Computed values

1. clean (10$\bar{1}$0) surface of wurtzite ZnO, surface Zn atom (bonded to 3 O, and to C of the adsorbate; 0.3 Å above the adsorbate-free surface's top heavy atom) beside the adsorbed product of the step AlMe2(OiPr) → AlMe(OiPr)* + Me*, at a coverage of 0.75/nm²: HSE06 ΔSCF on r2SCAN+rVV10 geometries (remark: its lab check passed, but had no case like this; the product may have lower forms) Zn 2p3/2 BE shift from the substrate signal -0.16 eV